Simulation summary

one-shot HSE06 on r²SCAN+rVV10 orbitals and geometries predicts that a free-standing (111) slab of polar orthorhombic (Pca21) Hf0.5Zr0.5O2 with 8 cation layers (P ∥ c, alternating Hf/Zr planes, 1 × (OH⁻ on the P+ face, H⁺ on the P− face) adsorbed per 45 Å²) (remark: not checked against measurements; sensitive to the arrangement of H; the k-mesh can miss a band edge) has an ionisation energy (polarization's positive face) of 7.35 eV, an ionisation energy (polarization's negative face) of 6.55 eV, an electron affinity (polarization's positive face) of 2.20 eV, an electron affinity (polarization's negative face) of 1.41 eV and a calculated band gap (counting any surface states) of 5.1 eV.

ωB97M-V//ωB97X-D3(BJ) gives vapor-phase SiCl2 insertion into a bond of HfF4 producing Hf(SiCl2F)F3 (remark: this method missed its lab check on transition metals' reaction enthalpies) a reaction enthalpy at 298 K of -51.2 kJ/mol, a Gibbs energy of reaction at 100 °C and 1 bar of 4.2 kJ/mol, a Gibbs energy of reaction at 200 °C and 1 bar of 20.0 kJ/mol, a Gibbs energy of reaction at 300 °C and 1 bar of 35.9 kJ/mol and a Gibbs energy of reaction at 400 °C and 1 bar of 51.7 kJ/mol.

B2GP-PLYP-D3(BJ)//ωB97X-D3(BJ) predicts that the gas-phase dissociation tfac → CH3C(O)CHCO + CF3 (parent molecule: the neutral radical of the trifluoroacetylacetonato ligand) (remark: not checked against measurements) has a bond dissociation energy at 0 K of 0.98 eV.

transition-state theory on ωB97M(2)//PBE0-D3(BJ) with Lindemann falloff gives the gas-phase reaction Ta(N(CH3)2)5 → TaH(N(CH3)2)4 + CH3NCH2 (remark: the same calculation in ωB97M-V missed its lab check on main-group rates; the saddle lies below the separated products) a log10 of the rate constant in s⁻¹ (300 °C, in 100 Pa of N2) of -0.7.

r²SCAN+rVV10 predicts that a C atom (in C4H12NSi; bonded to 3 H and C; one of 3 alike) of the adsorbed product of the step O-H* + SiH2(NHtBu)2 → O-SiH2(NHtBu)* + tBuNH2 on a-SiO2 with OH coverage of 4.1 nm⁻² (0.69 nm⁻² coverage) (remark: one small patch, and a learned potential made the glass; the surface is metastable, as it has a lower form; the product may have lower forms) has a bond length C-H of 1.09 Å, a bond length C-C of 1.52 Å and a height above the adsorbate-free surface's top heavy atom of -0.3 Å.

scalar-relativistic PBE0 predicts that an isolated H⁰–Rh⁰ atom pair (lowest state found, E(AB) − E(A) − E(B)) (remark: not checked against measurements) has an interaction energy (0.25 Å apart) of 591.6 eV, an interaction energy (0.3 Å apart) of 406.9 eV, an interaction energy (0.35 Å apart) of 286.8 eV, an interaction energy (0.4 Å apart) of 204.3 eV, an interaction energy (0.45 Å apart) of 146.7 eV and an interaction energy (0.5 Å apart) of 106.1 eV.

DFT (PBEsol) gives monoclinic (P21/c) Hf0.5Zr0.5O2 with Al on 6.25% of the cation sites, Ga on 6.25% of the cation sites and compensating vacancies on 3.12% of the O sites (stress-free, one quasi-random Hf14Zr14Al2Ga2O62 cell) (remark: not checked against measurements; the polar phase is strongly distorted) an energy relative to the polar Pca21 phase of -52.9 meV per formula unit.

PBEsol on r²SCAN geometries predicts that Tl_In at the (0001) I2 stacking fault in InN (P63mc) (charge state 0) (remark: not checked against measurements) has a segregation energy (on the site nearest the fault plane, negative if bound) of -0.036 eV.

DFT (PBEsol) predicts that a single Pd adatom on Pt(110) (remark: the same calculation in r2SCAN+rVV10 missed its lab check on metal adatoms) has an adsorption energy from the free atom (negative if bound) of -4.523 eV.

r²SCAN+rVV10 on rescaled rev-vdW-DF2 geometries gives inward diffusion of Cl at the Al-terminated θ-CuAl2(001) surface (1.4 Cl atoms/nm², from its most stable site up to 2.15 Å deep to that 2.15 to 4.3 Å deep) (remark: not checked against measurements) an overall barrier (without zero-point energy) of 0.67 eV.

ωB97X-D3(BJ) predicts that the gas-phase ligand exchange SiH(N(CH3)2)3 + AlH3 → SiH2(N(CH3)2)2 + AlH2(N(CH3)2) has an activation entropy at 298 K and 1 bar (from separated reactants, singlet path) of -186.8 J/(mol K) and a zero-point contribution to the activation enthalpy (from separated reactants, singlet path) of 21.2 kJ/mol.

r²SCAN-D4//ωB97X-D3(BJ) gives the gas-phase dissociative ionization e⁻ + IrCp(CO)(NCMe) → IrCp(CO)⁺ + MeCN + 2 e⁻ (NCMe: acetonitrile) (remark: not checked against measurements) a thermochemical threshold energy at 0 K of 8.77 eV.

ωB97X-D3(BJ) predicts that gaseous (CF3)2C=CH2⁻ (doublet, anion of: hexafluoroisobutene) has a Hirshfeld charge on the CH2 group of -0.26 e, a least positive Hirshfeld charge on one C atom that bears no H of -0.28 e, a most positive Hirshfeld charge on one C atom that bears no H of 0.16 e, a least positive Hirshfeld charge on one F atom of -0.16 e, a most positive Hirshfeld charge on one F atom of -0.11 e and a Hirshfeld spin population on the CH2 group of 0.61.

DD-PBE0 on HSE06 geometries predicts that the C(Al)–O(i) complex in sapphire (Al2O3) (charge 0, spin 1/2, about C1 symmetry, nucleus: Al with 6 O at 1.80 to 2.02 Å, 1.86 Å from the atom with the most spin) (remark: this charge is never the stable one; the isotropic part lacks core polarization) has an isotropic ²⁷Al hyperfine coupling a of -12.1 MHz and an axial ²⁷Al hyperfine coupling b (A∥ = a + 2b) of 0.80 MHz.

a collision-limit estimate on r²SCAN-D4//PBE0-D3(BJ) gives the gas-phase reaction NbF5 → NbF4 + F (remark: not checked against measurements) a log10 of an upper bound on the high-pressure rate constant in s⁻¹ (200 °C) of -41.2, a log10 of an upper bound on the high-pressure rate constant in s⁻¹ (300 °C) of -30.9 and a log10 of an upper bound on the high-pressure rate constant in s⁻¹ (400 °C) of -23.6.

r²SCAN+rVV10 predicts that a 4-layer stack of MoSi2N4 in AbBcBbA BcCaCcB CaAbAaC AbBcBbA stacking (stacking order: bottom → top, anions: uppercase) has a spacing between the facing atomic planes of layers 1 and 2 (from the bottom) of 2.991 Å, a spacing between the facing atomic planes of layers 2 and 3 (from the bottom) of 2.988 Å and a spacing between the facing atomic planes of layers 3 and 4 (from the bottom) of 2.991 Å.

harmonic transition-state theory on optB88-vdW//rev-vdW-DF2 gives scission of surface-bound Al(CH3)Br into surface-bound AlBr and CH3 on Mo(321) (remark: the same calculation in rev-vdW-DF2 missed its lab check on barriers; further bonds break past the saddle) a log10 of the forward rate constant in s⁻¹ (200 °C) of 12.1, a log10 of the forward rate constant in s⁻¹ (300 °C) of 12.2, a log10 of the forward rate constant in s⁻¹ (400 °C) of 12.3 and a log10 of the backward rate constant in s⁻¹ (300 °C, per site at unit coverages) of 4.3.

DFT (PBEsol) gives the Σ41 (443)[1-10] symmetric tilt grain boundary in CsCl-type RuAl (remark: not checked against measurements) a grain boundary energy of 1.496 J/m².

a collision-limit estimate on ωB97M(2)//PBE0-D3(BJ) predicts that the gas-phase reaction PbH4 → PbH3 + H (remark: not checked against measurements) has a log10 of an upper bound on the high-pressure rate constant in s⁻¹ (200 °C) of -14.0, a log10 of an upper bound on the high-pressure rate constant in s⁻¹ (300 °C) of -8.5 and a log10 of an upper bound on the high-pressure rate constant in s⁻¹ (400 °C) of -4.7.

optB88-vdW//rev-vdW-DF2 gives AlH(Me-amd)* → AlH* + Me-amd* over Ru(0001) (Me-amd: N,N'-dimethylacetamidinate) (remark: this method puts whole depositions too far uphill) a reaction energy (each species adsorbed separately) of 0.41 eV.

r²SCAN-D4/SMD//B3LYP-D4 gives the aqueous cleavage of the B-O bond of B(OH)2-OSi(OH)3 (a cluster model of borosilicate glass) by HF with acetic acid (3 further explicit waters, etchant at 1 mol/L, its parts already together, associative path) (remark: this method missed its lab check) a Gibbs energy of the reactant complex relative to the separated reactants (25 °C) of 5.8 kJ/mol, a Gibbs energy of the first transition state relative to the separated reactants (B-F forms, 25 °C) of 31.8 kJ/mol, a Gibbs energy of the first intermediate relative to the separated reactants (adduct, 25 °C) of 14.0 kJ/mol, a Gibbs energy of the second intermediate relative to the separated reactants (adduct, 25 °C) of 1.5 kJ/mol, a Gibbs energy of the third transition state relative to the separated reactants (2 H transfers, 25 °C) of 10.4 kJ/mol and a Gibbs energy of the third intermediate relative to the separated reactants (adduct, 25 °C) of 20.3 kJ/mol.

scalar-relativistic MP2 gives an isolated pair of neutral S and Zr atoms (lowest electronic state found, classical scattering by the repulsive part of the potential, by centre-of-mass energy) (remark: not checked against measurements; less sure, as one determinant describes the pair poorly) a momentum-transfer cross section (at 100 eV) of 3.96 Å², a momentum-transfer cross section (at 300 eV) of 2.39 Å², a momentum-transfer cross section (at 1000 eV) of 1.16 Å² and a momentum-transfer cross section (at 3000 eV) of 0.556 Å².

transition-state theory on rev-vdW-DF2//r²SCAN+rVV10 predicts that the reaction CH3* + H* → CH4(g) (recombinative desorption) at the two atoms of one dimer (Ga-CH3 and P-H) on otherwise clean GaP(001) with the (2×4) mixed-dimer reconstruction (A = 2.36 nm² per surface cell) (remark: r2SCAN+rVV10 missed its lab check on barriers; a higher saddle may lie on the way; the surface rearranged as it relaxed) has a log10 of the rate constant of crossing the barrier in s⁻¹ (400 °C) of 1.8, a log10 of the rate constant of crossing the barrier in s⁻¹ (550 °C) of 3.9 and a log10 of the rate constant of crossing the barrier in s⁻¹ (700 °C) of 5.3.

ωB97M-V//ωB97X-D3(BJ) predicts that gaseous Ti(OH) (name: hydroxotitanium) (remark: a ground state's spin is unsure) has a ground-state spin multiplicity of 4.